Computed values

1. copper titanium telluride Cu4TiTe4 [I-42m, No. 121]: PBEsol formation enthalpy -0.26 eV/atom
2. potassium thallium lead chloride KTlPb2Cl6 [R3, No. 146]: AM05 formation enthalpy -1.25 eV/atom
3. Rb2Sn2PSb [P3m1, No. 156]: MS2 formation enthalpy -0.32 eV/atom
4. hafnium tantalum niobium nitride Hf2TaNbN4 [P3m1, No. 156]: AM05 (remark: doubtful: it includes the strain energy of another functional's geometry) formation enthalpy -1.46 eV/atom
5. TiPtRhZn [I-4m2]: HSE06 (remark: doubtful: it includes the strain energy of another functional's geometry) formation enthalpy -0.99 eV/atom
6. SrCaLa2Pt [P4/mmm]: SG4 formation enthalpy -0.36 eV/atom
7. Sc-Ni-Cu compound Sc4NiCu3 [P4/mmm, No. 123]: optB86b-vdW formation enthalpy -0.35 eV/atom
8. HfMoSi2C4 [P3m1, No. 156]: rev-vdW-DF2 (remark: doubtful: it includes the strain energy of another functional's geometry) formation enthalpy 0.03 eV/atom
9. barium iron tantalum oxide Ba2FeTaO6 [Fm-3m, No. 225]: rev-vdW-DF2 (remark: not the ground state; doubtful: it includes the strain energy of another functional's geometry) formation enthalpy -2.82 eV/atom
10. yttrium zirconium oxide Y3ZrO [Pm-3m, No. 221]: rSCAN formation enthalpy -1.19 eV/atom
11. Ti-Co-Al compound Ti2CoAl8 [P4/mmm, No. 123]: SCAN formation enthalpy -0.43 eV/atom
12. BaGeF4 [Amm2, No. 38]: RPA@r²SCAN (remark: doubtful: it includes the strain energy of another functional's geometry) formation enthalpy -3.04 eV/atom
13. Ca-Sc-Cu-Pb compound CaScCu2Pb2 [P-3m1, No. 164]: r²SCAN-L formation enthalpy -0.32 eV/atom
14. sodium gallium hydride NaGaH4 [F-43m, No. 216]: PBEsol+D3(BJ) formation enthalpy -0.07 eV/atom
15. indium aluminum antimonide In6AlSb7 [R3m, No. 160]: optB88-vdW (remark: doubtful: it includes the strain energy of another functional's geometry) formation enthalpy -0.10 eV/atom
16. Zr-Ti-Ag compound ZrTi3Ag4 [P4mm, No. 99]: r²SCAN formation enthalpy -0.04 eV/atom
17. BaPdTe2O6 [C2/c]: PBEsol formation enthalpy -1.40 eV/atom
18. V-W-Cr compound VWCr2 [Fm-3m, No. 225]: RPA@r²SCAN formation enthalpy -0.03 eV/atom
19. Al7P2As3Sb2 [R3m, No. 160]: SevenNet-l3i5 (machine-learned potential) formation enthalpy -0.41 eV/atom
20. CaPdPtGe2 [I-4m2]: PBEsol formation enthalpy -0.76 eV/atom
21. Sc-Zr-Zn-Hg compound Sc8Zr2ZnHg [I4/mmm, No. 139]: BEEF-vdW formation enthalpy -0.07 eV/atom
22. rubidium scandium selenide RbScSe2 [R-3m, No. 166]: r²SCAN formation enthalpy -1.86 eV/atom
23. Y2Rh3Ge [R-3m]: MACE-MPA-0 (machine-learned potential) formation enthalpy -0.90 eV/atom
24. NbBS [R-3m]: rVV10 formation enthalpy -0.96 eV/atom